With r2SCAN, we obtain for Li₂La₄Pd₃Pt₃ (I4/mmm) a D_calc of 9.645 g/cm^3, a mean nearest-neighbour distance of 2.918 Å, an a-axis lattice constant of 5.014 Å, a c-axis lattice parameter of 20.19 Å and a ⟨dNN⟩ (Li site, 14-fold coordination) of 3.093 Å.

With PET-OMat-S+D3(BJ) (machine-learned potential), we obtain for Al₂BAs₃ (Imm2) (biaxial ε∥ = +0.5%, (100) plane) an average volume per atom of 19.6 Å³ per atom.